| Compound | Symmetry | Functional | net magnetization [μ_B/atom] |
|---|---|---|---|
| ThAsSe | P4/nmm | DFT (r2SCAN) | 0.00 |
| monoclinic copper germanium sulfide | Cc | HSE06+D3 | 0.00 |